DFT results

## GaAs, V_Ga–B_Ga pair, charge 0, spin 3/2, about Cs symmetry, nucleus: As with 3 Ga at 2.46 Å, 3.89 Å from the atom with the most spin, mean of 2 alike
DD-PBE0 on HSE06 geometries results
remark: the ground state is unsure; the isotropic part lacks core polarization
A_iso(⁷⁵As): 127 MHz
⁷⁵As dipolar hyperfine coupling A_dip (A∥ = A_iso + 2A_dip): 31.2 MHz

## α-quartz SiO2 (space group #154), Hf_Si–As_Si pair, charge 0, spin 1/2, about C1 symmetry, nucleus: As with 4 O at 1.72 to 1.86 Å, part of the defect and with the most spin
DD-PBE0 on HSE06 geometries results
remark: this charge is never the stable one; the isotropic part lacks core polarization
A_iso(⁷⁵As): 4167 MHz
⁷⁵As dipolar hyperfine coupling A_dip (A∥ = A_iso + 2A_dip): 116 MHz

## 4H-SiC, pair made of a vanadium dopant on a silicon site and an arsenic dopant on a silicon site, 4H polytype, charge 0, spin 1, on the hexagonal site of Si and the quasi-cubic site of Si, about Cs symmetry, nucleus: As with 4 C at 1.89 to 1.94 Å, part of the defect, 3.17 Å from the atom with the most spin
HSE06 results
remark: the isotropic part lacks core polarization; in a test radical the isotropic part was over 25% off the all-electron value
A_iso(⁷⁵As): 63.5 MHz
⁷⁵As dipolar hyperfine coupling A_dip (A∥ = A_iso + 2A_dip): 2.31 MHz

## GaN, Mn_Ga–As_N pair, charge 0, spin 2, about C3v symmetry, nucleus: As with 3 Ga at 2.30 Å and 1 Mn at 2.31 Å, part of the defect, 2.31 Å from the atom with the most spin
PBEsol on HSE06 geometries results
remark: the isotropic part lacks core polarization; in a test radical the isotropic part was over 25% off the all-electron value
A_iso(⁷⁵As): -35.6 MHz
⁷⁵As dipolar hyperfine coupling A_dip (A∥ = A_iso + 2A_dip): -12.4 MHz